CaC2-I (space group I4/mmm), -3% uniaxial strain along [110]
functional: DFT (r2SCAN)
mean transverse strain ε_trans: 0.388 %

trigonal TaMoCS (space group P3m1)
functional: DFT-PBE
calculated bandgap: 0.00 eV

L21 ScPd2Ga
functional: DFT (LDA)
remark: without LO-TO splitting
highest-frequency Γ mode without LO–TO splitting: 244 cm^-1

tetragonal CsAuBr3 perovskite
functional: DFT-PBEsol
elastic constant C33: 32.49 GPa
elastic constant C44: 4.39 GPa
polycrystalline Poisson's ratio ν (Hill average): 0.319
longitudinal acoustic velocity (polycrystalline average): 2.135 km/s
transverse sound velocity vt of the polycrystalline aggregate: 1.100 km/s
θD from the mean sound velocity: 114.4 K